DFT results

Compound, Case, Theory, Remark, Result
"a 3-atom Mo cluster on bare cubic TaN(100), distorted", "lowest form found, unreacted with the surface", r2SCAN+rVV10, "this method missed its lab check; rests on an intact structure that is metastable against reacting with the surface; the program warned about an electronic state; the slab's magnetism may be an artefact; a soft, vacancy-free slab, unlike the real crystal", energy to detach one atom as an isolated adatom 1.64 eV
"a 6-atom Co cluster on Si(111), with one CH3 on each top Si atom", "lowest form found, unreacted with the surface", rev-vdW-DF2, "the same calculation in r2SCAN+rVV10 missed its lab check; an atom lies within the surface; may include a change of the surface itself; includes the cost of raising sunken adatoms to the surface; a larger cell may hold a lower, longer shape; rests on an intact structure that is metastable against reacting with the surface", energy to detach one atom as an isolated adatom -2.02 eV
W_3 supported on hydroxylated α-Al2O3 (0001) with 15.3 bridging OH/nm², "putative global minimum, unreacted with the surface", GGA-PBEsol, the same calculation in r2SCAN+rVV10 missed its lab check; may include a change of the surface itself; rests on an intact structure that is metastable against reacting with the surface, energy to detach one atom as an isolated adatom 5.25 eV
a 4-atom Fe cluster on monolayer MoS2, "lowest form found, unreacted with the surface", r2SCAN+rVV10, this method missed its lab check; rests on an intact structure that is metastable against reacting with the surface, energy to detach one atom as an isolated adatom 1.39 eV; energy to split into adsorbed clusters of 2 and 2 atoms 2.13 eV
a 5-atom In cluster on Al(111), "lowest form found, unreacted with the surface", GGA-PBEsol, "the same calculation in r2SCAN+rVV10 missed its lab check; a larger cell may hold a lower, longer shape", energy to detach one atom as an isolated adatom 0.30 eV
Cu_5 cluster on the clean Ti-terminated TiN(111) surface, "putative global minimum, unreacted with the surface", RPBE, "the same calculation in r2SCAN+rVV10 missed its lab check; a larger cell may hold a lower, longer shape; the program warned about an electronic state; the slab's magnetism may be an artefact", energy to detach one atom as an isolated adatom 0.22 eV
W_4 cluster on the clean TiC(100) surface, "putative global minimum, unreacted with the surface", RPBE, the same calculation in r2SCAN+rVV10 missed its lab check; rests on an intact structure that is metastable against reacting with the surface, energy to detach one atom as an isolated adatom 2.67 eV
"bismuth cluster containing 6 atoms, supported on molybdenum(110)", "putative global minimum, unreacted with the surface", r2SCAN+rVV10, "this method missed its lab check; a larger cell may hold a lower, longer shape", energy to detach one atom as an isolated adatom 0.16 eV
monolayer WS2 with an adsorbed Ag_6 cluster, "putative global minimum, unreacted with the surface", rev-vdW-DF2, the same calculation in r2SCAN+rVV10 missed its lab check; the program warned about an electronic state, energy to detach one atom as an isolated adatom 1.91 eV
a 5-atom Ag cluster on Ti(0001), "lowest form found, unreacted with the surface", RPBE, "the same calculation in r2SCAN+rVV10 missed its lab check; a larger cell may hold a lower, longer shape; the slab's magnetism may be an artefact", energy to detach one atom as an isolated adatom 0.10 eV
Cu_4/1T-SnS2 (monolayer), "putative global minimum, unreacted with the surface", GGA-PBEsol, the same calculation in r2SCAN+rVV10 missed its lab check; a much lower form may have been missed; rests on an intact structure that is metastable against reacting with the surface, energy to detach one atom as an isolated adatom -0.05 eV
"a 5-atom Ni cluster on Ru(0001), with a quarter layer of O in hcp hollows (2×2)", "lowest form found, unreacted with the surface", r2SCAN+rVV10, this method missed its lab check; rests on an intact structure that is metastable against reacting with the surface; the program warned about an electronic state; the slab's magnetism may be an artefact, energy to detach one atom as an isolated adatom 0.70 eV
5-atom platinum cluster supported on the bare (10-10) surface of wurtzite ZnO, "putative global minimum, unreacted with the surface", rev-vdW-DF2, the same calculation in r2SCAN+rVV10 missed its lab check; rests on an intact structure that is metastable against reacting with the surface, energy to detach one atom as an isolated adatom 2.00 eV; energy to split into adsorbed clusters of 3 and 2 atoms 2.54 eV
monolayer WSe2 with an adsorbed Fe_3 cluster, "putative global minimum, unreacted with the surface", GGA-PBEsol, the same calculation in r2SCAN+rVV10 missed its lab check; rests on an intact structure that is metastable against reacting with the surface, energy to detach one atom as an isolated adatom 1.71 eV
"a 5-atom Cu cluster on Ge(100)-(2×1), with one H on each dimer atom", "lowest form found, unreacted with the surface", r2SCAN+rVV10, this method missed its lab check; an atom lies within the surface; may include a change of the surface itself; includes the cost of raising sunken adatoms to the surface; rests on an intact structure that is metastable against reacting with the surface, energy to detach one atom as an isolated adatom 1.11 eV
Al cluster (n = 4) deposited on α-cristobalite SiO2(101) with 4.9 Q³ (single) silanols per nm², "putative global minimum, unreacted with the surface", rev-vdW-DF2, the same calculation in r2SCAN+rVV10 missed its lab check; may include a change of the surface itself; rests on an intact structure that is metastable against reacting with the surface, energy to detach one atom as an isolated adatom 1.54 eV
6-atom Rh cluster on the bare α-MoO3(010) surface, "putative global minimum, unreacted with the surface", rev-vdW-DF2, the same calculation in r2SCAN+rVV10 missed its lab check; an atom lies within the surface, energy to detach one atom as an isolated adatom 0.48 eV
Sn_4 cluster adsorbed on bare tetragonal W2N(001) adopting the β-Mo2N structure, "putative global minimum, unreacted with the surface", r2SCAN+rVV10, "this method missed its lab check; the program warned about an electronic state; the slab's magnetism may be an artefact; the surface is metastable, as it has a lower form", energy to detach one atom as an isolated adatom -0.20 eV
"bismuth cluster containing 5 atoms, supported on tungsten(110)", "putative global minimum, unreacted with the surface", RPBE, "the same calculation in r2SCAN+rVV10 missed its lab check; a larger cell may hold a lower, longer shape", energy to detach one atom as an isolated adatom 0.00 eV
Ta_6 cluster on the clean MgO(100) surface, "putative global minimum, unreacted with the surface", GGA-PBEsol, the same calculation in r2SCAN+rVV10 missed its lab check; the program warned about an electronic state, energy to detach one atom as an isolated adatom 4.75 eV
Ir_4 cluster on the clean ZrN(100) surface, "putative global minimum, unreacted with the surface", r2SCAN+rVV10, this method missed its lab check; the program warned about an electronic state, energy to detach one atom as an isolated adatom 1.35 eV